An O atom (bonded to 1 In and 3 Ga; to 1 In and 2 Ga without the defect; 3.00 Å from the defect) at an O vacancy (charge 0; the missing O was bonded to 2 In and 2 Ga; nearest metals In at 1.9 Å, Ga at 1.9 Å, Ga at 2.4 Å, In at 2.4 Å and In at 3.6 Å) in a-In–Ga–Zn–O with cation ratio In:Ga:Zn = 2:3:1 was studied in HSE06 on r²SCAN geometries (remark: such values missed their lab check; a learned potential made the glass), where its ¹⁷O quadrupole coupling constant (C_Q) equals 4.56 MHz.
Within DFT (r2SCAN), an O atom (bonded to 3 In and 1 Zn; 3.64 Å from the defect) at an O vacancy holding two H (charge 0; as two H on metals; the missing O was bonded to 4 In; nearest metals In at 2.1 Å, In at 2.3 Å, In at 2.4 Å, In at 2.8 Å and Zn at 3.7 Å) in amorphous In-Zn-O with In:Zn = 2:1 (remark: such values missed their lab check; a learned potential made the glass) is found to have a ¹⁷O quadrupole coupling constant (C_Q) of 1.25 MHz and an EFG tensor asymmetry of 0.35.
An O atom (bonded to 1 In, 2 Ga and 1 Zn at 1.83 to 2.11 Å) in a-In–Ga–Zn–O with cation ratio In:Ga:Zn = 1:4:1 (defect-free, quenched sample 7) was studied in DFT (r2SCAN) (remark: such values missed their lab check; a learned potential made the glass), where its ¹⁷O quadrupole coupling constant (C_Q) equals -2.70 MHz and its EFG tensor asymmetry equals 0.26.
Within HSE06 on r²SCAN geometries, an O atom (bonded to 3 In and 1 Ga; 2.72 Å from the defect) at an O vacancy holding two H (charge 0; as two H on metals; the missing O was bonded to 4 In; nearest metals In at 2.1 Å, In at 2.2 Å, In at 2.4 Å, In at 2.6 Å and In at 3.8 Å) in a-In–Ga–Zn–O with cation ratio In:Ga:Zn = 3:1:1 (remark: such values missed their lab check; a learned potential made the glass; the structure isn't a minimum in HSE06) is found to have a ¹⁷O quadrupole coupling constant (C_Q) of 1.66 MHz.
An O atom (bonded to 2 Ga and 2 Zn; 3.33 Å from the defect) at interstitial H (charge -1; as a hydroxyl; nearest metals Ga at 2.4 Å, Zn at 2.5 Å, In at 2.6 Å, Zn at 2.8 Å and Zn at 2.8 Å) in a-In–Ga–Zn–O with cation ratio In:Ga:Zn = 1:3:2 was studied in DFT (r2SCAN) (remark: such values missed their lab check; a learned potential made the glass; metals trap two of the electrons, and in HSE06 such forms are almost never as stable as charge +1), where its ¹⁷O quadrupole coupling constant (C_Q) equals -3.13 MHz and its EFG tensor asymmetry equals 0.80.
An O atom (bonded to 4 In; 2.65 Å from the defect) at an O vacancy with one H 4.3 Å away (charge -1; as H on metal; the missing O was bonded to 2 In and 1 Ga; the metals nearest to the vacant site are In at 1.8 Å, In at 2.0 Å, In at 2.2 Å, In at 2.3 Å and In at 3.8 Å) in amorphous In-Ga-O with In:Ga = 2:1 was studied in DFT (r2SCAN) (remark: such values missed their lab check; a learned potential made the glass; it may ionize in a larger cell; metals trap two of the electrons, and in HSE06 such forms are almost never as stable as charge +1), where its ¹⁷O quadrupole coupling constant (C_Q) equals -2.89 MHz and its EFG tensor asymmetry equals 0.88.
An O atom (bonded to 2 Ga and 1 Zn; 2.99 Å from the defect) at an O vacancy holding two H (charge 0; as two H on metals; the missing O was bonded to 3 Ga; nearest metals Ga at 1.8 Å, Ga at 2.1 Å, Ga at 2.2 Å, Zn at 3.4 Å and Ga at 3.5 Å) in amorphous Ga-Zn oxide (Ga:Zn = 2:1) was studied in LAK on r²SCAN geometries (remark: such values missed their lab check; a learned potential made the glass), where its ¹⁷O quadrupole coupling constant (C_Q) equals 4.44 MHz.
An O atom (bonded to 3 In at 2.07 to 2.14 Å) in a-In–Ga–Zn–O with cation ratio In:Ga:Zn = 4:1:1 (defect-free, quenched sample 7) was studied in HSE06 on r²SCAN geometries (remark: such values missed their lab check; a learned potential made the glass), where its ¹⁷O quadrupole coupling constant (C_Q) equals 4.47 MHz.
An O atom (bonded to 4 In at 2.14 to 2.29 Å) in amorphous In-Zn-O with In:Zn = 5:1 (defect-free, quenched sample 7) was studied in DFT (r2SCAN) (remark: such values missed their lab check; a learned potential made the glass), where its ¹⁷O quadrupole coupling constant (C_Q) equals -1.08 MHz and its EFG tensor asymmetry equals 0.72.
Within DFT (r2SCAN), an O atom (bonded to 1 In and 3 Ga; 3.97 Å from the defect) at interstitial H (charge -1; as a hydroxyl; nearest metals Ga at 2.5 Å, Ga at 2.5 Å, Ga at 2.5 Å, Ga at 2.6 Å and In at 2.8 Å) in amorphous In-Ga-O with In:Ga = 1:2 (remark: such values missed their lab check; a learned potential made the glass; metals trap two of the electrons, and in HSE06 such forms are almost never as stable as charge +1; includes a lasting rearrangement of the glass; the sign means little, as η is near 1) is found to have a ¹⁷O quadrupole coupling constant (C_Q) of 2.21 MHz and an EFG tensor asymmetry of 0.95.
An O atom (bonded to 1 In and 3 Zn at 1.94 to 2.24 Å) in amorphous In-Zn-O with In:Zn = 1:2 (defect-free, quenched sample 5) was studied in HSE06 on r²SCAN geometries (remark: such values missed their lab check; a learned potential made the glass), where its ¹⁷O quadrupole coupling constant (C_Q) equals -1.53 MHz.
Within DFT (r2SCAN), an O atom (bonded to 1 In and 2 Ga; 3.20 Å from the defect) at interstitial H (charge -1; as a hydroxyl; nearest metals Ga at 2.4 Å, In at 2.6 Å, Ga at 2.7 Å, Ga at 2.9 Å and Ga at 2.9 Å) in amorphous In-Ga-O with In:Ga = 1:5 (remark: such values missed their lab check; a learned potential made the glass; metals trap two of the electrons, and in HSE06 such forms are almost never as stable as charge +1) is found to have a ¹⁷O quadrupole coupling constant (C_Q) of 4.98 MHz and an EFG tensor asymmetry of 0.80.
Within DFT (r2SCAN), an O atom (bonded to 1 In, 1 Ga and 1 Zn; 3.42 Å from the defect) at interstitial H (charge -1; as H on metal; nearest metals Zn at 1.8 Å, In at 1.9 Å, Ga at 2.6 Å, Ga at 3.0 Å and In at 3.0 Å) in a-In–Ga–Zn–O with cation ratio In:Ga:Zn = 3:2:1 (remark: such values missed their lab check; a learned potential made the glass; usually not the lowest form at this charge) is found to have a ¹⁷O quadrupole coupling constant (C_Q) of 5.29 MHz and an EFG tensor asymmetry of 0.61.
Within DFT (r2SCAN), an O atom (bonded to 1 Ga and 3 Zn at 1.84 to 2.18 Å) in amorphous Ga-Zn oxide (Ga:Zn = 1:2) (defect-free, quenched sample 3) (remark: such values missed their lab check; a learned potential made the glass; the sign means little, as η is near 1) is found to have a ¹⁷O quadrupole coupling constant (C_Q) of 2.93 MHz and an EFG tensor asymmetry of 0.93.
An O atom (bonded to 1 Ga and 2 Zn; to 2 Ga and 1 Zn without the defect; 3.11 Å from the defect) at an O vacancy (charge +2; the missing O was bonded to 1 Ga and 2 Zn; nearest metals Zn at 2.5 Å, Zn at 2.5 Å, Ga at 2.8 Å, Ga at 3.1 Å and Ga at 3.4 Å) in amorphous Ga-Zn oxide (Ga:Zn = 1:1) was studied in HSE06 on r²SCAN geometries (remark: such values missed their lab check; a learned potential made the glass; includes a lasting rearrangement of the glass), where its ¹⁷O quadrupole coupling constant (C_Q) equals 5.73 MHz.
Within LAK on r²SCAN geometries, an O atom (bonded to 1 Ga and 3 Zn; 3.58 Å from the defect) at interstitial H (charge -1; as a hydroxyl; nearest metals Zn at 2.3 Å, Zn at 2.4 Å, Zn at 2.5 Å, Ga at 2.5 Å and Zn at 2.7 Å) in amorphous Ga-Zn oxide (Ga:Zn = 1:5) (remark: such values missed their lab check; a learned potential made the glass; metals trap two of the electrons, and in HSE06 such forms are almost never as stable as charge +1; includes a lasting rearrangement of the glass) is found to have a ¹⁷O quadrupole coupling constant (C_Q) of 3.43 MHz.
An O atom (bonded to 4 Zn; 3.42 Å from the defect) at an O vacancy (charge 0; the missing O was bonded to 2 In and 2 Zn; nearest metals In at 1.3 Å, Zn at 2.1 Å, In at 2.4 Å, Zn at 3.1 Å and Zn at 3.1 Å) in a-In–Ga–Zn–O with cation ratio In:Ga:Zn = 2:1:3 was studied in DFT (r2SCAN) (remark: such values missed their lab check; a learned potential made the glass), where its ¹⁷O quadrupole coupling constant (C_Q) equals 2.43 MHz and its EFG tensor asymmetry equals 0.49.
Within HSE06 on r²SCAN geometries, an O atom (bonded to 3 Ga and 1 Zn; 2.41 Å from the defect) at an O vacancy holding two H (charge 0; as two H on metals; the missing O was bonded to 3 Ga; nearest metals Ga at 1.9 Å, Ga at 2.1 Å, Ga at 2.6 Å, Ga at 3.0 Å and Ga at 3.4 Å) in amorphous Ga-Zn-O with Ga:Zn = 5:1 (remark: such values missed their lab check; a learned potential made the glass) is found to have a ¹⁷O quadrupole coupling constant (C_Q) of 4.62 MHz.
An O atom (bonded to 3 In and 1 Zn; 3.02 Å from the defect) at an O vacancy with one H 3.3 Å away (charge -1; as H on metal; the missing O was bonded to 2 Ga and 1 Zn; the metals nearest to the vacant site are Ga at 1.6 Å, In at 2.0 Å, Ga at 2.2 Å, Zn at 3.3 Å and In at 3.7 Å) in a-In–Ga–Zn–O with cation ratio In:Ga:Zn = 10:1:1 was studied in HSE06 on r²SCAN geometries (remark: such values missed their lab check; a learned potential made the glass; it may ionize in a larger cell; metals trap two of the electrons, and in HSE06 such forms are almost never as stable as charge +1; includes a lasting rearrangement of the glass), where its ¹⁷O quadrupole coupling constant (C_Q) equals -1.70 MHz.
An O atom (bonded to 2 In and 1 Ga; 2.91 Å from the defect) at an O vacancy holding two H (charge +2; as one H on metal and a hydroxyl; the missing O was bonded to 2 In and 1 Ga; nearest metals Ga at 1.8 Å, In at 2.3 Å, In at 2.9 Å, In at 3.7 Å and Ga at 3.7 Å) in amorphous In-Ga oxide (In:Ga = 1:1) was studied in HSE06 on r²SCAN geometries (remark: such values missed their lab check; a learned potential made the glass), where its ¹⁷O quadrupole coupling constant (C_Q) equals 5.24 MHz.
Within HSE06 on r²SCAN geometries, an O atom (bonded to 1 In, 1 Ga and 2 Zn; 2.90 Å from the defect) at an O vacancy holding two H (charge 0; as two H on metals; the missing O was bonded to 1 Ga and 3 Zn; nearest metals Ga at 1.6 Å, Zn at 2.1 Å, Zn at 2.2 Å, Zn at 2.7 Å and Zn at 3.4 Å) in a-In–Ga–Zn–O with cation ratio In:Ga:Zn = 1:3:6 (remark: such values missed their lab check; a learned potential made the glass) is found to have a ¹⁷O quadrupole coupling constant (C_Q) of -2.94 MHz.
An O atom (bonded to 2 In and 1 Zn; to 3 In and 1 Zn without the defect; 2.39 Å from the defect) at an O vacancy (charge +2; the missing O was bonded to 3 In and 1 Zn; nearest metals In at 2.3 Å, In at 2.4 Å, In at 2.7 Å, Zn at 2.8 Å and Zn at 3.2 Å) in amorphous In-Zn oxide (In:Zn = 1:5) was studied in LAK on r²SCAN geometries (remark: such values missed their lab check; a learned potential made the glass), where its ¹⁷O quadrupole coupling constant (C_Q) equals 6.24 MHz.
Within DFT (r2SCAN), an O atom (bonded to 1 In and 2 Zn; 3.83 Å from the defect) at an O vacancy holding one H (charge -1; as H on metal; the missing O was bonded to 4 In; nearest metals In at 1.5 Å, In at 2.1 Å, In at 2.2 Å, In at 2.5 Å and Zn at 3.7 Å) in a-In–Ga–Zn–O with cation ratio In:Ga:Zn = 5:1:6 (remark: such values missed their lab check; a learned potential made the glass; it may ionize in a larger cell; metals trap two of the electrons, and in HSE06 such forms are almost never as stable as charge +1) is found to have a ¹⁷O quadrupole coupling constant (C_Q) of 4.18 MHz and an EFG tensor asymmetry of 0.26.
An O atom (bonded to 3 Ga; 3.68 Å from the defect) at interstitial H (charge -1; as H on metal; nearest metals Ga at 1.5 Å, Ga at 2.6 Å, Ga at 3.4 Å, Ga at 3.4 Å and Ga at 3.5 Å) in Ga2O3 in the amorphous phase was studied in LAK on r²SCAN geometries (remark: such values missed their lab check; a learned potential made the glass; usually not the lowest form at this charge), where its ¹⁷O quadrupole coupling constant (C_Q) equals 4.90 MHz.